First-principles data

TASK predicts that LiMg<sub>2</sub>AlO<sub>4</sub> (#121) (remark: doubtful) has a hole mass (harmonic mean over directions) of 3.893 m_e.